Computed values

rev-vdW-DF2 run on CH₃I adsorbed on the (010) surface of NiSi with mixed Ni/Si termination (lattice parameters b < a < c) finished: shortest I-Ni distance (adsorbate I, surface Ni) = 2.64 Å, internal C-H bond length of the adsorbate = 1.09 Å, internal C-I bond length of the adsorbate = 2.19 Å